rSCAN predicts that Co3In2S2 [R-3m] has a DOS within ~0.2 eV of E$_F$ of 0.646 states/eV per atom.